Calculated properties

monoclinic MgSr$_{5}$S$_{6}$ in C2/m, uniaxially strained by -2.4% along [010] | r²SCAN | strain energy E$_{s}$: 3.828 meV/atom | applied uniaxial stress (σ > 0 for tension): -1.984 GPa
tetragonal ZnMgSSe in P$\bar{4}$m2, under biaxial strain of +3% in the (001) plane | r²SCAN | length of lattice vector a: 4.121 angstrom | cell length c: 10.91 angstrom | D$_{calc}$: 3.596 g/cc | mean nearest-neighbour (NN) spacing: 2.444 angstrom | minimum first-shell distance around Se: 2.475 angstrom | maximum first-shell Se–neighbour separation r$_{max}$: 2.560 angstrom
cubic Ag$_{3}$V in Pm$\bar{3}$m | HSE06 | K$_{0}$: 84 GPa
monoclinic ThOI$_{2}$ in Cm | LDA | average volume per atom: 27 Å3/atom